DFT results

In-Ga-Zn oxide (amorphous, 3:2:1 metal atomic ratio), O atom (bonded to 1 In, 1 Ga and 2 Zn; 3.26 Å from the defect) at an O vacancy holding two H (charge 0; as two H on metals; the missing O was bonded to 2 In, 1 Ga and 1 Zn; nearest metals Zn at 1.7 Å, Ga at 2.0 Å, In at 2.8 Å, In at 2.8 Å and In at 3.2 Å); DFT (r2SCAN) (remark: such values missed their lab check; a learned potential made the glass; includes a lasting rearrangement of the glass); C_Q(¹⁷O) 2.22 MHz; EFG tensor asymmetry 0.78